First-principles data

| compound | space group | case | method | remark | result |
|---|---|---|---|---|---|
| orthorhombic HfTi2O6 | Pbcn | - | HSE06 | without LO-TO splitting | highest-frequency Γ mode without LO–TO splitting 837 1/cm |
| tetragonal Ag2CdGeTe4 | I-4 | - | r2SCAN | - | volume per atom 32.3 Å³ per atom |
| trigonal HgB2Se2 | P-3m1 | - | r²SCANh | - | formation energy -0.17 eV per atom |
| monoclinic Mn5FeAs4 | C2/m | - | r2SCAN | - | maximum local magnetic moment 3.97 μ_B; μ_0M_s 0.00 T; absolute value of the spin polarization at E_F 0.00 %; FM stabilisation energy against the most favourable competing order -74 meV per magnetic atom |
| orthorhombic LuCuO2 | Pnma | - | r2SCAN | - | formation energy -2.54 eV per atom |
| hexagonal TiBr2 | P63/mmc | - | optB86b-vdW | - | computed energy gap 0.58 eV |
| orthorhombic YGeSbTe4 | Pnma | temperature: 900, bands: hse06, carriers: holes, doping: 19 | AMSET without the carriers' screening of phonons (r²SCAN's bands fitted to HSE06's, with spin-orbit coupling) | - | S (AMSET, p = 10¹⁹ cm⁻³, T = 900 K) 317 uV/K; (S²σ)_max for hole doping (AMSET, T = 900 K) 12.2 μW/(cm K²); maximum p-type power factor along the best axis at 900 K from AMSET 23.0 μW/(cm K²); thermoelectric power factor (PF) anisotropy ratio, best/worst axis, with hole doping optimized for the best axis (AMSET, T = 900 K) 6.2; ZT_max (p-type, T = 900 K, κ_ph assumed) 0.77 |
| monoclinic Ti4Be5Si3 | P2 | - | phonons alone in r²SCAN, at 300 K | - | electronic mean free path ℓ at T = 300 K from r²SCAN, with any spin–orbit coupling correction included 11.5 nm; phonon-limited electrical resistivity at 300 K 19.10 micro-ohm cm |
| orthorhombic CaCuPt2O6 | Cmmm | - | r²SCAN+U | - | magnetic moment per atom 0.00 μB/atom |
| orthorhombic Na2Si2O5 | Pbcn | - | HSE06 | - | computed energy gap 6.32 eV |
| LiCaPO4 | P63 | - | r2SCAN | - | ρ 2.91 g/cm3; ΔE vs. competing phases 4 meV per atom; cohesive energy (E_coh) 5.55 eV per atom |
| hexagonal NaPd3Ge2 | P6/mmm | - | r2SCAN | - | incompressibility 104 GPa |
| Si2Te3 | P1 | temperature: 300 | derived from AMSET without the carriers' screening of phonons (r²SCAN's bands fitted to HSE06's, with spin-orbit coupling), and from the phonons' Boltzmann equation (r²SCAN+rVV10) | - | dimensionless figure of merit at 600 K, optimised over electron concentration, with the phonon thermal conductivity scaled from 300 K 0.51 |
| Tb2Fe12As7 | P-6 | - | r2SCAN | - | incompressibility 108 GPa |
| trigonal LiMnAlF6 | P321 | - | r²SCAN+U | - | formation energy -3.44 eV per atom |
| VMo2 | P-3m1 | (01-12) surface | r2SCAN | - | specific surface energy 3.30 J/m2 |